Simulation summary

According to RPBE on rescaled r2SCAN geometries, the Ag-C pair (Ag on Cu's site and interstitial C) in copper (space group Fm-3m, No. 225) (108-atom host supercell) (remark: not checked against measurements) has a binding energy (of the most stable configuration found, positive if they attract) of 0.070 eV.